Calculated properties

* cubic niobium(III) nitride in Fm3̄m: PET-OMat-S (machine-learned potential) (remark: without LO-TO splitting) top zone-centre optical mode 329 cm⁻¹
* Co5Cu3 in P-6m2: EAM (force field) (remark: without LO-TO splitting) top zone-centre optical mode 309 cm⁻¹